Simulation summary

HSE06@PBE predicts that the (010) surface of SnGeO4 in Cmmm (13.1 Å film) has an ionisation energy of 8.8 eV.

PBE0@PBE gives a 2D sheet of orthorhombic ordered Sn0.5Ge0.5Se0.5Te0.5 in Pmc21 (3-layer stack) a calculated Eg of 1.7 eV.

HSE06@PBE predicts that trigonal ordered WS0.75Se1.25 in P3m1 has a calculated maximum bandgap in the neighbourhood of the Fermi energy of 1.170 eV and a calculated energy gap between occupied and unoccupied states of 1.170 eV.

SCAN predicts that trigonal gallium aluminum arsenide (Ga2AlAs3) in P3m1 has a calculated Eg of 0.8 eV.

DFT (PBEsol) gives the (110) surface of antifluorite Na2Se (film 4.8 angstroms in thickness) an ionisation energy of 4.4 eV.

DFT (PBE) predicts that the (100) surface of orthorhombic MgSiN2 (film 10.6 angstroms in thickness) has an average nearest-neighbor distance of 1.794 Å, a slab thickness between the outermost nuclei of 9.082 Å and a shortest interatomic distance of 1.657 Å.

WC gives tetragonal SrCaZrRuO6 in I-4 a calculated Eg of 0.0 eV.

PBEsol+D3(BJ) predicts that a 2D sheet of tetragonal BiOCl in P4/nmm (1 monolayer) (remark: doubtful: it includes the strain energy of another functional's geometry) has a formation enthalpy of -1.3 eV/atom.

r2SCAN+D3(BJ) gives a neutral O vacancy in Ba2TiSnO6 in Fm-3m (30-atom cell, from the pure elements) an E_f of 4.3 eV.

DFT (PBEsol) gives cubic aluminum nitride (AlN) in Fm-3m a bulk elastic modulus of 264 GPa. Experimentally, it has a bulk modulus of 221 GPa (rocksalt).

MACE-MPA-0 (machine-learned potential) gives LaYTa2O8 in P2 an isotropic shear modulus μ (Hill approximation) of 57.47 GPa, a polycrystalline Young's modulus (Hill) of 149.9 GPa, a highest Gamma-point phonon wavenumber of the calculated cell of 762.5 1/cm and an alloy formation enthalpy from the P2/c parent compounds YTaO4 and LaTaO4 of 10.05 meV per atom.

r2SCAN+rVV10 gives a 2D sheet of orthorhombic ordered WS1.5Te0.5 in Pmn21 (1 monolayer) (remark: doubtful) an ionisation energy of 5.0 eV.

DFT (PBE) predicts that v_Ba^{0} (14-fold site) in tetragonal Ba3Sr3GaBiO2 in P-4m2 (30-atom host supercell, chemical potentials taken from the elemental phases) has an E_f of 0.4 eV.

DFT-LDA predicts that the (11-20) surface of rhombohedral ordered Ga0.5Al0.5As0.75Sb0.25 in R3m (film 8.3 angstroms in thickness) (remark: doubtful: it includes the strain energy of another functional's geometry) has an E_surf of 0.7 J/m².

DFT (PBE) gives the (11-20) surface of In4AlP2As3 in R3m (8.5 Å film) an E_surf of 0.5 J/m².

DFT (r2SCAN) predicts that tetragonal Zn2SO in P-4m2 has a calculated Eg of 1.0 eV. Experimentally, ZnO0.5S0.5 (alloy) has a band gap of 2.6 eV (film).